rVV10 run on hexagonal CuDyGe in P63mc, #186 finished: compressional wave velocity v_p = 4.32 km/s, transverse sound speed c_T = 2.50 km/s, Debye characteristic temperature = 305 K